| Compound | Symmetry | Case | Method | Remark | Result |
|---|---|---|---|---|---|
| YAgSe2(11-20) slab | P3m1 | slab thickness = 6.2 Å | DFT (LDA) | - | electron affinity 4.00 eV |
| TiSn2S6 | C2/m | sheet, 2 layers | DFT-PBEsol | - | electron affinity 5.95 eV |
| PbSnO2 | P4mm | sheet, 2 monolayers | DFT (LDA) | doubtful | electron affinity 2.37 eV |
| ordered PtGe0.5Si0.5(010) slab | Pmc21 | slab thickness = 18.1 Å | DFT-PBEsol | - | E_vac − EF 4.70 eV |
| t-HfO2(100) slab | - | slab thickness = 3.6 Å | DFT-PBE | - | surface energy γ 0.82 J m⁻² |
| NiCu2(001) slab | I4/mmm | slab thickness = 21.1 Å | PW91 | doubtful | density of states N(E) averaged over approximately EF ± 0.2 eV 0.708 states/eV per atom |
| Al2InGaN3As | Amm2 | - | DFT-PBEsol | - | average volume per atom 14.4 Å³ per atom |
| Cd2ZnSTe2(11-20) slab | P3m1 | slab thickness = 8.6 Å | DFT-PBE | - | calculated direct gap Eg,dir 1.614 eV |
| Na2Au(101) slab | I4/mcm | slab thickness = 10.9 Å | PET-OMAD-S (machine-learned potential) | - | surface energy γ 0.41 J m⁻² |
| tetragonal PbTiO3 | P4mm | In substituting for Pb, 25% In | hybrid DFT (HSE06) | doubtful | calculated widest DOS gap near the Fermi level EF 1.136 eV |
| Cd3Zn3SSe5 | P3m1 | - | HSE06@PBE | - | calculated widest DOS gap near the Fermi level EF 1.529 eV; calculated gap between the highest occupied and lowest unoccupied levels 1.529 eV |
| InTe(110) slab | Fm-3m | slab thickness = 8.7 Å | DFT-PBEsol | doubtful | surface energy γ 0.39 J m⁻² |